Calculated properties

We ran RPBE on S at an asymmetric GB (misorientation angle 70°, planes (10 -6 -4 1)/(8 -6 -2 -9)) in Ru (hcp) (lowest-energy solute arrangement identified, 3.97 per nm²) (remark: not checked against measurements; the solute changed the boundary's structure; a lower structure may exist) and found that its segregation energy from its most stable site in bulk Ru (negative if bound) (mean per solute atom) is -2.97 eV.